DFT results

- BeSrBaAs2 (Cm): HSEsol energy of mixing ΔE_mix (reference states: Sr2BeAs2 and Ba2BeAs2, both in space group Cmc21) 9.977 meV atom⁻¹